| Compound | Case | Theory | Remark | Reaction energy from total electronic energies [eV] | ΔrG at 200 °C, pi = 1 bar for every gas [eV] | ΔrG at 300 °C, pi = 1 bar for every gas [eV] | ΔrG at 400 °C, pi = 1 bar for every gas [eV] |
|---|---|---|---|---|---|---|---|
| reaction Mo(acac)3(g) + 7/3 BH3(g) → Mo(s) + 7/3 BH2OC(CH3)(CHC(CH3)(O))(g) + 4/3 C2H4(g) + 2/3 CO2(g) + 5/6 H2(g) | acac: acetylacetonate | RPBE//rev-vdW-DF2 | this method missed its lab check, putting depositions too far uphill | -2.90 | -4.14 | -4.40 | -4.66 |
| the reaction IrH(PF3)4(g) + 9/2 H2O2(g) → Ir(s) + 4 POF3(g) + 5 H2O(g) | - | RPBE//rev-vdW-DF2 | this method missed its lab check, putting depositions too far uphill | -14.83 | -17.07 | -17.52 | -17.94 |
| the reaction Rh(acac)(cod)(g) + 25/2 H2(g) → Rh(s) + 2 CO(g) + 11 CH4(g) | acac: acetylacetonate, cod: 1,5-cyclooctadiene | r2SCAN+rVV10//rev-vdW-DF2 | this method missed its lab check, putting depositions too far uphill | -9.01 | -8.49 | -8.69 | -8.84 |
| the reaction Ru(cymene)(chd)(g) + 43 O3(g) → Ru(s) + 16 CO2(g) + 43 O2(g) + 11 H2O(g) | chd: 1,3-cyclohexadiene, cymene: p-cymene | r2SCAN+rVV10//rev-vdW-DF2 | this method missed its lab check, putting depositions too far uphill | -165.10 | -182.56 | -186.35 | -190.04 |
| reaction Co(CH2CHCH2)(CO)3(g) + 4 SiH3Cl(g) → CoSi2(s) + CH3CHCH2(g) + 2 SiCl2(g) + 3 CO(g) + 11/2 H2(g) | - | optB88-vdW//rev-vdW-DF2 | this method missed its lab check, putting depositions too far uphill | 3.13 | -1.19 | -2.01 | -2.83 |
| reaction Co(CO)3(NO)(g) + Al(CH3)3(g) → CoAl(s) + HCN(g) + 4 CO(g) + 2 H2(g) + CH4(g) | - | optB88-vdW//rev-vdW-DF2 | this method missed its lab check, putting depositions too far uphill | 2.34 | -1.72 | -2.45 | -3.17 |
| the reaction 3 Rh(acac)(CO)2(g) + 2 Si2H6(g) → Rh3Si4(s) + 3 CH3CCH(g) + 3 CH2CO(g) + 6 CO(g) + 9/2 H2(g) + 3 H2O(g) | acac: acetylacetonate | rev-vdW-DF2 | this method missed its lab check, putting depositions too far uphill | 7.54 | -3.22 | -5.26 | -7.29 |